First-principles data

Within HSE06, H at an interstitial site near the interface between (1-100)-oriented 4H-SiC and its SiO2 overlayer (5.6 Å from interface 2 in a-SiO2, bonded to 1 O for q = +1 and to 1 O for q = -1) (remark: one site in one model; includes a wider rearrangement of the stack; its rebonding leaves an atom further out short of a bond; involves a charge that breaks a bond of the interface's own; the H stays a proton, with its electrons on the stack's own atoms; not converged with the cell's size; its depth differs with its charge; this method missed its lab check) is found to have a transition level above valence band of 4H-SiC (+1/-1) of 1.22 eV, a transition level below conduction band of 4H-SiC (+1/-1) of 1.91 eV, a transition level above valence band of amorphous SiO2 (+1/-1) of 3.57 eV and a transition level below conduction band of amorphous SiO2 (+1/-1) of 3.90 eV.